crystal & case & functional & remark & segregation energy relative to the most stable site in bulk Ru (negative = favourable) [eV] \\
\hline
silicon diffusion along the CSL heterointerface of Ru(0001) and Ti-terminated TiN(111) & 16:13 surface unit cells, twist angle 13.9°, in-plane strain in TiN of 0.3% and 0.3% & RPBE & the same calculation in r2SCAN missed its lab check; an idealized interface & -0.59 \\